At the SevenNet-l3i5 (machine-learned potential) level, orthorhombic LaAuCu2 intermetallic (space group Amm2) (remark: without LO-TO splitting) shows a top optical phonon of 161 cm⁻¹.
According to PET-OMat-S (machine-learned potential), Ag2PdSn (space group P3m1) (remark: without LO-TO splitting) has a top optical phonon of 185 cm⁻¹.